Simulation summary

compound	system	theory	remark	result
Ge-doped InAs (F-43m, 6.6×10²⁰ cm⁻³, 3.7% of As sites substituted)	periodic doping with neutral atoms, cell held at the pristine r2SCAN+rVV10 size and shape	r2SCAN	not checked against measurements	mean linear lattice strain if the cell were freed 0.021 %; linear lattice strain per dopant density 0.32 Å³; calculated change in the band gap from the dopants' lattice strain alone -0.003 eV
germanium-doped silicon (Fd-3m) with a substitutional dopant concentration of 7.7×10²⁰ cm⁻³ (1.56 at.%)	periodically doped with neutral impurities, r2SCAN cell parameters from before doping	r2SCAN	-	mean linear lattice strain if the cell were freed 0.059 %; linear lattice strain per dopant density 0.76 Å³
Bi-doped SiGe (F-43m, 2.2×10²⁰ cm⁻³, 0.926% of Si sites substituted)	chemically ordered alloy, periodic neutral impurities, r2SCAN lattice of the undoped host	r2SCAN	not checked against measurements	mean linear lattice strain if the cell were freed 0.109 %; linear lattice strain per dopant density 5.04 Å³; calculated change in the band gap from the dopants' lattice strain alone 0.005 eV
InGaZnO4 (R3m) with Lu on 25% of the Zn sites (3.1×10²¹ cm⁻³)	crystal with Ga and Zn in separate layers, periodic array of neutral dopants, at the undoped r2SCAN lattice	r2SCAN	not checked against measurements	mean linear lattice strain if the cell were freed 1.207 %; lattice strain along c if the cell were freed 1.731 %; lattice strain perpendicular to c if the cell were freed 0.945 %; linear lattice strain per dopant density 3.94 Å³; calculated change in the band gap from the dopants' lattice strain alone -0.153 eV
3C-SiC (F-43m) with Sb on 3.7% of the Si sites (1.8×10²¹ cm⁻³)	periodic array of neutral dopants, at the undoped r2SCAN lattice	r2SCAN	not checked against measurements	mean linear lattice strain if the cell were freed 0.538 %; linear lattice strain per dopant density 3.00 Å³; calculated change in the band gap from the dopants' lattice strain alone 0.010 eV
P-doped Ge (Fd-3m, 3.12 at.% substitutional P, 1.4×10²¹ cm⁻³)	periodically doped with neutral impurities, r2SCAN cell parameters from before doping	r2SCAN	rough, as the carriers share unlike valleys	mean linear lattice strain if the cell were freed 0.069 %; linear lattice strain per dopant density 0.50 Å³
tantalum-doped 2H-MoS2 (P63/mmc) at a doping concentration of 2.3×10²¹ cm⁻³ (12.5% of Mo sites)	periodically doped layered bulk, dopants neutral, r2SCAN+rVV10 cell kept as before doping	r2SCAN+rVV10	not checked against measurements	mean linear lattice strain if the cell were freed 0.097 %; lattice strain along c if the cell were freed -1.401 %; lattice strain perpendicular to c if the cell were freed 0.847 %; linear lattice strain per dopant density 0.42 Å³; calculated change in the band gap from the dopants' lattice strain alone -0.090 eV
InP (F-43m) with Se on 3.12% of the P sites (6.1×10²⁰ cm⁻³)	periodic array of neutral dopants, at the undoped r2SCAN+rVV10 lattice	r2SCAN	not checked against measurements; rough, as the carriers share unlike valleys	mean linear lattice strain if the cell were freed 0.321 %; linear lattice strain per dopant density 5.23 Å³; calculated change in the band gap from the dopants' lattice strain alone -0.056 eV
ZnO (P63mc) with Cd on 6.25% of the Zn sites (2.6×10²¹ cm⁻³)	periodic array of neutral dopants, at the undoped r2SCAN lattice	r2SCAN	not checked against measurements	mean linear lattice strain if the cell were freed 0.675 %; lattice strain along c if the cell were freed 0.715 %; lattice strain perpendicular to c if the cell were freed 0.654 %; linear lattice strain per dopant density 2.55 Å³; calculated change in the band gap from the dopants' lattice strain alone -0.031 eV
GaN (P63mc) at a doping level of 1.2×10²¹ cm⁻³ (2.78% substitution of N by Se)	periodically doped with neutral impurities, r2SCAN cell parameters from before doping	r2SCAN	not checked against measurements	mean linear lattice strain if the cell were freed 0.863 %; lattice strain along c if the cell were freed 0.975 %; lattice strain perpendicular to c if the cell were freed 0.808 %; linear lattice strain per dopant density 7.07 Å³; calculated change in the band gap from the dopants' lattice strain alone -0.179 eV
2H-MoTe2 (P63/mmc) with Re on 4.17% of the Mo sites (5.4×10²⁰ cm⁻³)	bulk layered crystal, periodic array of neutral dopants, at the undoped r2SCAN+rVV10 lattice, site symmetry mm2	r2SCAN+rVV10	not checked against measurements; another form is close in energy, and other methods may prefer it	mean linear lattice strain if the cell were freed 0.013 %; lattice strain along c if the cell were freed -0.076 %; lattice strain perpendicular to c if the cell were freed 0.057 %; linear lattice strain per dopant density 0.23 Å³; calculated change in the band gap from the dopants' lattice strain alone -0.005 eV
Si3Ge (P-4m2) with In on 6.25% of the Ge sites (7.5×10²⁰ cm⁻³)	ordered alloy, periodic array of neutral dopants, at the undoped r2SCAN lattice	r2SCAN	not checked against measurements	mean linear lattice strain if the cell were freed 0.246 %; lattice strain along c if the cell were freed 0.389 %; lattice strain perpendicular to c if the cell were freed 0.175 %; linear lattice strain per dopant density 3.26 Å³; calculated change in the band gap from the dopants' lattice strain alone 0.006 eV